r2SCAN run on Sc3Hf3N5 (space group C2/m), (001) surface finished: work function Φ = 2.69 eV
PBEsol run on SrLa₃Te₄ (space group Cmmm, #65), wavelength: 633, thickness: 10 finished: spectrally averaged (400–700 nm) volume-normalised absorption of a small nanosphere in water = 10.9 μm² per μm³, spectrally averaged (700–1350 nm) volume-normalised absorption of a small nanosphere in water = 21.1 μm² per μm³, mean interband contribution to Im ε between 800 and 2500 nm = 3.3
perturbation theory (r2SCAN) run on Ba₃Rh(CN)₃ (space group P6₃/m, #176) finished: electronic dielectric constant supplied to AMSET = 6.1
r2SCAN+U run on RbMgNiF₆ (space group Imma, #74) finished: formation energy per atom = -2.84 eV atom⁻¹